Simulation summary

At the HSE06 on r²SCAN geometries level, an O atom (bonded to 2 Ga and 1 Zn; 3.83 Å from the defect) at interstitial H (charge -1; as H on metal; nearest metals Ga at 1.6 Å, Zn at 1.8 Å, Ga at 2.9 Å, Ga at 3.2 Å and Zn at 3.2 Å) in a-GaZnO (Ga:Zn = 2:1) (remark: such values missed their lab check; a learned potential made the glass; usually not the lowest form at this charge) shows a ¹⁷O QCC (C_Q) of -5.04 MHz.

At the LAK on r²SCAN geometries level, an O atom (bonded to 2 In and 1 Ga; 3.76 Å from the defect) (the lower in coupling of 2 such) at interstitial H (charge +1; as a hydroxyl; nearest metals Ga at 2.2 Å, Ga at 2.4 Å, Ga at 2.5 Å, In at 2.9 Å and Ga at 3.3 Å) in a-InGaO (In:Ga = 1:2) (remark: such values missed their lab check; a learned potential made the glass) shows a ¹⁷O QCC (C_Q) of 4.43 MHz.